HSE06-D3(BJ) on r²SCAN+rVV10 geometries run on a parallel bilayer of H-WTe2 on HfS2 in AbC CaC stacking, sites lettered from the bottom, anions in capitals, strained to a common lattice (remark: not checked against measurements; rough, as the gap is nearly or fully closed; sensitive to the layer spacing, which this method didn't relax) finished: energy relative to AbC AbA stacking = 136.85 meV per unit cell